Simulation summary

CoIr₃ (I4/mmm, #139) | DFT-LDA | electronic DOS in a window of about ±0.2 eV centered on the Fermi energy: 1.209 states/eV per atom | mean Fermi speed: 4.159 10⁵ m/s | highest spin moment of any atom: 0.000 Bohr magnetons
Pd₈Ag (I4/mmm, #139) | v2-sregTM | electronic DOS in a window of about ±0.2 eV centered on the Fermi energy: 1.719 states/eV per atom
Ni₃Cu₃Ga₂ (Pmmm, #47) | HSE06 hybrid DFT | electronic DOS in a window of about ±0.2 eV centered on the Fermi energy: 0.192 states/eV per atom
CuMoF6 (R-3) | DFT-LDA | electronic DOS in a window of about ±0.2 eV centered on the Fermi energy: 0.773 states/eV per atom | spin polarization near the Fermi level: 99.92 % | highest spin moment of any atom: 0.918 Bohr magnetons
Na6CdSn2 (C2/m) | PBEsol+SOC | electronic DOS in a window of about ±0.2 eV centered on the Fermi energy: 0.154 states/eV per atom
In₃Al₂P₅ (R3̄m, #166) | r2SCAN+D3(BJ) | electronic DOS in a window of about ±0.2 eV centered on the Fermi energy: 0.428 states/eV per atom
Co2Ag2Cu3 (R3m), at 6 GPa | TM | electronic DOS in a window of about ±0.2 eV centered on the Fermi energy: 0.537 states/eV per atom | spin polarization near the Fermi level: -45.17 % | highest spin moment of any atom: 1.761 Bohr magnetons
Bi3O (P63/mcm) | HSE12s+SOC (remark: doubtful) | electronic DOS in a window of about ±0.2 eV centered on the Fermi energy: 0.351 states/eV per atom
Ba₂AlP₂ (Cmc2₁, #36), in the Ba₂InP₂ lattice | r2SCAN meta-GGA (remark: doubtful) | electronic DOS in a window of about ±0.2 eV centered on the Fermi energy: 0.308 states/eV per atom
TiAg₂Al (P4/mmm, #123), in the TiCu₂Al lattice | r2SCAN meta-GGA | electronic DOS in a window of about ±0.2 eV centered on the Fermi energy: 0.737 states/eV per atom | mean Fermi speed: 4.451 10⁵ m/s
WNbRu4Co2 (Pmm2) | TM | electronic DOS in a window of about ±0.2 eV centered on the Fermi energy: 0.917 states/eV per atom
Pu4BiPb3 (Pm-3m) | v2-sregTM (remark: not the ground state) | electronic DOS in a window of about ±0.2 eV centered on the Fermi energy: 3.193 states/eV per atom | spin polarization near the Fermi level: 65.20 % | highest spin moment of any atom: 5.228 Bohr magnetons
V₅CoSi₂ (P4̄m2, #115) | mBEEF | electronic DOS in a window of about ±0.2 eV centered on the Fermi energy: 0.727 states/eV per atom
LaCuGe (P6̄m2, #187), in the UCuGe lattice | r2SCAN meta-GGA | electronic DOS in a window of about ±0.2 eV centered on the Fermi energy: 0.391 states/eV per atom | mean Fermi speed: 3.293 10⁵ m/s
Pb₂Sn₂CdS₅ (R3m, #160), in the Pb₂Sn₂ZnS₅ lattice | vdW-DF-cx | electronic DOS in a window of about ±0.2 eV centered on the Fermi energy: 0.018 states/eV per atom
Nb₄Ta₃Mo₂ (P3̄m1, #164), at a pressure of 8 GPa | r2SCAN meta-GGA (remark: doubtful) | electronic DOS in a window of about ±0.2 eV centered on the Fermi energy: 0.923 states/eV per atom
Ti2CoPd2Si4 (P-3m1) | r2SCAN meta-GGA | electronic DOS in a window of about ±0.2 eV centered on the Fermi energy: 0.578 states/eV per atom | Hill-averaged shear modulus GH: 24.13 GPa | polycrystalline Young's modulus (Hill): 68.88 GPa | elastic modulus C11: 234.2 GPa | elastic modulus C12: 128.8 GPa | elastic modulus C13: 115.6 GPa
FeCo2B4 (Immm) | HSE06 hybrid DFT | electronic DOS in a window of about ±0.2 eV centered on the Fermi energy: 0.164 states/eV per atom | spin polarization near the Fermi level: -19.93 % | highest spin moment of any atom: 2.904 Bohr magnetons
TaRh₂ (Immm, #71) | PBEsol+SOC | electronic DOS in a window of about ±0.2 eV centered on the Fermi energy: 1.102 states/eV per atom
Mo₂Ru (I4/mmm, #139) | GGA-PBEsol | electronic DOS in a window of about ±0.2 eV centered on the Fermi energy: 1.248 states/eV per atom | mean Fermi speed: 4.127 10⁵ m/s
MgPt₂ (Fd3̄m, #227) | LDA+SOC | electronic DOS in a window of about ±0.2 eV centered on the Fermi energy: 0.679 states/eV per atom
Ag₂CuIn₂ (C2/m, #12), (010) in-plane biaxial strain of +3% | LAK | electronic DOS in a window of about ±0.2 eV centered on the Fermi energy: 0.285 states/eV per atom
Rh4Zn3Bi (I4/mmm) | r2SCAN+SOC | electronic DOS in a window of about ±0.2 eV centered on the Fermi energy: 0.229 states/eV per atom
HfFeAl₅ (P4/mmm, #123), ε_biax = -3.6% in the (110) plane, all other strains zero | GGA-PBEsol (remark: doubtful: the average over energy may be far from the value at the Fermi level itself, and can even change the other way) | electronic DOS in a window of about ±0.2 eV centered on the Fermi energy: 0.373 states/eV per atom
DyRu2BP (Cmcm) | GGA-PBEsol | electronic DOS in a window of about ±0.2 eV centered on the Fermi energy: 1.661 states/eV per atom | spin polarization near the Fermi level: -70.86 % | highest spin moment of any atom: 4.762 Bohr magnetons
NbZrAl4 (F-43m) | MGGAC | electronic DOS in a window of about ±0.2 eV centered on the Fermi energy: 0.372 states/eV per atom
WMo₂Te₆ (C2/m, #12), ε_biax = +2.4% in the (001) plane, all other strains zero | HSE06 hybrid DFT (remark: doubtful: the average over energy may be far from the value at the Fermi level itself, and can even change the other way) | electronic DOS in a window of about ±0.2 eV centered on the Fermi energy: 0.472 states/eV per atom
Co₂HfSi₂ (I4/mmm, #139) | vdW-DF | electronic DOS in a window of about ±0.2 eV centered on the Fermi energy: 0.516 states/eV per atom
SnGePb₈ (Imm2, #44) | MGGAC | electronic DOS in a window of about ±0.2 eV centered on the Fermi energy: 0.199 states/eV per atom
VB (Pnma, #62), in the MnB lattice | AM05 | electronic DOS in a window of about ±0.2 eV centered on the Fermi energy: 0.227 states/eV per atom
Ta₈Pb (I4/mmm, #139) | GGA-PBEsol | electronic DOS in a window of about ±0.2 eV centered on the Fermi energy: 1.003 states/eV per atom
TaMo2CN2 (P3m1) | MS2 | electronic DOS in a window of about ±0.2 eV centered on the Fermi energy: 0.336 states/eV per atom